Simulation summary

rev-vdW-DF2 predicts that the loss of one O atom from adsorbed MoOBr3 to the Mo(321) surface, leaving MoBr3* and O* (remark: further bonds break past the saddle) has a Mo-O distance in the transition state (breaking bond) of 2.46 Å, a magnitude of the transition state's imaginary frequency (rigid slab) of 83 cm-1, a net Bader charge on the adsorbate in the transition state of -2.09 e and a zero-point correction to the forward barrier of -0.02 eV.